Calculated properties

When gaseous Ti(O)H (name: hydridooxotitanium) is calculated with ωB97M-V//ωB97X-D3(BJ), the proportion of Ti 4s character in the extra electron's orbital in the optimised anion structure is 49 %, the proportion of Ti 3d character in the extra electron's orbital in the optimised anion structure is 16 %, the proportion of H 1s character in the extra electron's orbital in the optimised anion structure is 5 %, the proportion of the added electron's orbital lying outside the occupied shells of the free atoms at the optimized anion geometry is 27 % and the r_rms of the extra electron's orbital in the relaxed anion is 2.3 angstrom.

We ran ωB97M-V//ωB97X-D3(BJ) on gaseous Ti(SH) (name: (sulfanyl)titanium) and found that its proportion of Ti 4s character in the extra electron's orbital in the optimised anion structure is 77 %, its proportion of Ti 3d character in the extra electron's orbital in the optimised anion structure is 5 %, its proportion of the added electron's orbital lying outside the occupied shells of the free atoms at the optimized anion geometry is 14 % and its r_rms of the extra electron's orbital in the relaxed anion is 2.6 angstrom.

When gaseous TiF(OH) (name: fluoro(hydroxo)titanium) is calculated with ωB97M-V//ωB97X-D3(BJ), the proportion of Ti 4s character in the extra electron's orbital in the optimised anion structure is 66 %, the proportion of Ti 3d character in the extra electron's orbital in the optimised anion structure is 27 %, the proportion of the added electron's orbital lying outside the occupied shells of the free atoms at the optimized anion geometry is 7 % and the r_rms of the extra electron's orbital in the relaxed anion is 2.4 angstrom.

We ran ωB97M-V//ωB97X-D3(BJ) on gaseous TiF(NH2) (name: amidofluorotitanium) and found that its proportion of Ti 4s character in the extra electron's orbital in the optimised anion structure is 62 %, its proportion of Ti 3d character in the extra electron's orbital in the optimised anion structure is 24 %, its proportion of the added electron's orbital lying outside the occupied shells of the free atoms at the optimized anion geometry is 12 % and its r_rms of the extra electron's orbital in the relaxed anion is 2.5 angstrom.